Mg2Co3Ga, (10-10) film, about 8 Å thick (on the ordered crystal's own axes), with Fe for the outermost Co | HSE06 hybrid DFT | electronic density of states near the Fermi level (within about 0.2 eV): 0.289 states/eV per atom | DOS spin polarization near EF: 14.57 % | maximum local spin moment: 2.910 μ_B
Nb₄SnC₂S (#187) | BEEF-vdW | electronic density of states near the Fermi level (within about 0.4 eV): 0.473 states/eV per atom
Rh₃NiGa₂ (#123), (110) slab, 8.4 Å slab | PET-OMat-S (machine-learned potential) | γ_surf: 1.4 J/m²
Ti2Nb3Ru5 (C2/m) | DFT (PBEsol) | electronic density of states near the Fermi level (within about 0.2 eV): 0.697 states/eV per atom | modulus of rigidity (Hill average): 85.52 GPa | E_VRH: 230.0 GPa | Hill-averaged Poisson ratio: 0.345 | aggregate compressional wave velocity VP: 6.069 km/s | polycrystalline transverse sound velocity: 2.955 km/s